DFT-r2SCAN run on In1 Mo3 S3 (space group P63/m, No. 176), neutral S vacancy, 28-atom cell finished: mean radial displacement of the defect's first coordination shell (positive outward) = -0.015 Å, largest displacement magnitude among host-lattice atoms = 0.196 Å
DFT-r2SCAN run on Cd5 S1 Se1 Te3 (space group Cm, No. 8) finished: calculated largest gap near EF = 0.581 eV, calculated ε(lowest unoccupied) − ε(highest occupied) = 0.581 eV
DFT-PBEsol run on F8 Ni1 Y2 (space group C2/m, No. 12) finished: lowest zone-center optical phonon frequency (negative if imaginary) = 107.0 cm-1
DFT-PBEsol run on Ag1 Y4 (space group I4/mmm, No. 139), neutral Ag vacancy, 25-atom cell, Ag-rich finished: E_f = 1.29 eV
BEEF-vdW run on B1 La1 Ni4 (space group P6/mmm, No. 191), C-on-B substitution, 1 in 6 (remark: doubtful: it includes the strain energy of another functional's geometry) finished: substitution energy = 1.20 eV
DFT-r2SCAN run on Ni1 Rh4 Ru1 (space group Pm, No. 6) finished: magnetization M = 0.27 μB/atom
r2SCAN-L run on Hf2 Ni4 Si4 Zr1 (space group C2/m, No. 12) finished: N(E) within ~0.4 eV of EF = 0.369 states/eV per atom
r2SCAN+rVV10 run on CoCuAl (space group P21/m), (100) surface, 3.8 Å film finished: vacuum work function = 4.46 eV
optB86b-vdW run on Cu1 Ga1 Mn4 Se8 (space group I-4m2, No. 119), neutral Se vacancy (next to 1 Ga and 3 Mn), 28-atom cell finished: N(E) within ~0.4 eV of EF = 0.534 states/eV per atom, spin polarisation of the electronic states near the Fermi level = 35.97 %, net spin magnetic moment per cell = 31.53 μ_B, largest local spin magnetic moment μ_spin = 3.802 μ_B
DFT-r2SCAN run on C2 Ge2 Nb3 Ti1 (space group P3m1, No. 156) finished: N(E) within ~0.4 eV of EF = 0.448 states/eV per atom
r2SCAN+D3(BJ) run on S4 Se4 Ti3 Zr1 (space group Cm, No. 8) finished: D_calc = 4.330 g/cm^3, mean NN distance = 2.478 Å, cell parameter a = 24.73 Å, b-axis length = 3.544 Å, lattice parameter c = 6.131 Å, lattice parameter β (conventional cell) = 104.3 degrees
r2SCAN+SOC run on Hg2 S2 Se1 Zn1 (space group Cm, No. 8), Sb-on-S substitution (site 4 of 4), 1 in 12 (remark: doubtful: it includes the strain energy of another functional's geometry) finished: substitution energy = 2.14 eV
HISS run on Cs2 F6 Fe1 Rb1(110) (space group Fm-3m, No. 225), 9.7 Å film (remark: doubtful: it includes the strain energy of another functional's geometry) finished: surface energy = 0.31 J/m^2
DFT-PBEsol run on Al1 In2 Te4(101) (space group I-42m, No. 121), 5.7 Å film finished: N(E) within ~0.2 eV of EF = 0.607 states/eV per atom
DFT-PBEsol run on Al8 Rh1 Ru3 (space group Immm, No. 71) (remark: doubtful: it relaxed to a cell whose proportions differ from the given one's by over 8%) finished: atomic volume = 13.7 A^3/atom
DFT-PBEsol run on Al1 Fe2 Mn1 (space group I4/mmm, No. 139), Ni-on-Fe substitution, 1 in 16 finished: cell parameter a = 3.963 Å, lattice parameter c = 5.605 Å, avg. dopant–NN distance (8 neighbors) = 2.437 Å, change in average atomic volume = 0.443 %
DFT-r2SCAN run on C1 N4 V1 Zr4 (space group I4mm, No. 107) finished: atomic volume = 11.9 A^3/atom
rev-vdW-DF2 run on full-Heusler HfNi2Sn finished: calculated energy band gap = 0.00 eV [experiment: band gap = 0 eV (Heusler, a metal, no gap)]
vdW-DF3-opt1 run on Ca1 Pb2 Te3(010) (space group Immm, No. 71), 16.0 Å film finished: ionization potential = 4.73 eV
DFT-HSE06 run on CaSi3 (space group I4/mmm), Mg substituting for Ca (17-fold site), 1 in 16 finished: N(E) within ~0.4 eV of EF = 0.288 states/eV per atom
DFT-PBEsol run on Gd1 K1 Te2(11-20) (space group R-3m, No. 166), 8.9 Å film finished: calculated energy band gap = 0.83 eV
BLYP run on Ir1 Pt1 Sn4(101) (space group P4/mmm, No. 123), 11.1 Å film finished: N(E) within ~0.2 eV of EF = 0.305 states/eV per atom
DFT-PBEsol run on Heusler MnCo2Si, Au-on-Si substitution, 12.5% Au finished: cell parameter a = 5.585 Å, avg. dopant–NN distance (8 neighbors) = 2.549 Å, change in average atomic volume = 1.382 %
PBEsol+D3(BJ) run on H4 Mg1 Sr1(010) (space group Cmc21, No. 36), 13.3 Å film finished: calculated smallest direct gap = 2.916 eV